Calculated properties

r2SCAN run on Sc6AsS5 in #12, neutral As vacancy, As-rich finished: formation energy = 3.40 eV
HSE06 run on alpha-quartz silicon(IV) oxide, Li in an interstitial position finished: metastable transition level above valence band (+1/0) = 7.43 eV, metastable transition level below conduction band (+1/0) = 0.35 eV
r²SCAN with HSE06 band edges run on lanthanum(III) selenite in #62, O vacancy, site 8d at 0.07 0.04 0.85, in the growth that favours it most (remark: further charges may be stable) finished: formation energy with Fermi level at valence band top (charge +2) = -2.82 eV, formation energy with Fermi level at valence band top (charge +1) = -1.43 eV, formation energy with Fermi level at valence band top (charge 0) = 0.76 eV
r²SCAN with HSE06 band edges run on ordered CdGe0.5Si0.5P2 in #82, Ge vacancy finished: unpaired electrons (charge +2) = 0.00, unpaired electrons (charge +1) = 1, unpaired electrons (charge 0) = 0.00, unpaired electrons (charge -1) = 1, unpaired electrons (charge -2) = 0.00, unpaired electrons (charge -3) = 1
r²SCAN+rVV10 run on Ba4In2Te2S5 in #127 finished: energy above hull = 0.0 meV/atom, cohesive energy = 4.46 eV/atom, density = 5.13 g/cm³, formation energy with spin-orbit coupling = -1.796 eV/atom
PBE0 run on HfO2 in Pca21, Sr on Hf's site next to Ti on Hf's site (remark: the host may rearrange around Sr_Hf–Ti_Hf(0)) finished: transition level above valence band (0/-2) = 1.79 eV
r2SCAN run on elemental silicon in #227, migration of the S_{Si}–V_{Si} pair, diamond-cubic, q = +1, unpaired electrons: 1 (remark: The lowest form's or the saddle's largest moves, in the smaller cell and then in HSE06, add up to over 0.8 Å, so HSE06's value is less sure) finished: migration barrier (in all three dimensions) = 2.08 eV, top of the highest hop in which the guest moves = 1.83 eV
r2SCAN run on Cu2Mg0.75Mn0.25SiSe4 in #31, chemically disordered alloy finished: volume = 21.9 Å³ per atom
r2SCAN run on Mn2AlCr3Se8 (01-12) in #166, half a plane of Mn termination above 2 Se and AlCr, from the bulk band edges finished: electron affinity = 4.82 eV
r²SCAN with HSE06 band edges run on breyite (CaSiO3) in P-1, Si vacancy, site 2i at 0.27 0.77 0.98 (remark: further charges may be stable) finished: unpaired electrons (charge +2) = 2, unpaired electrons (charge +1) = 3, unpaired electrons (charge 0) = 2, unpaired electrons (charge -1) = 1, unpaired electrons (charge -2) = 0.00, unpaired electrons (charge -3) = 1
r²SCAN+U run on CaFe2Sb2(PO4)6 in R-3, (0001) surface, ending in Fe over 3 O finished: calculated gap at face = 2.24 eV
r2SCAN run on Nb4FeP (001) in #124, half a plane of FeP termination above 4 Nb finished: moment within spheres of topmost atoms (Fe) = 2.78 μB
r2SCAN run on AgTiO(AsO4) in #15, (110) surface plane, O termination above AgOAs finished: surface energy = 0.69 J/m²
r²SCAN+U run on CaCo3(P2O7)2 (100) in #14, O (out of PO) termination above half a plane of Ca, P (out of PO) and O, from the bulk band edges finished: electron affinity = 3.70 eV
r²SCAN+rVV10 with HSE06 band edges run on CdIn4As4Se in #160, As-on-Se antisite, in the growth that favours it most finished: formation energy with Fermi level at valence band top (charge 0) = 0.67 eV, formation energy with Fermi level at valence band top (charge -1) = 0.71 eV
r2SCAN run on divanadium trisulfide in #11 finished: formation energy = -1.22 eV per atom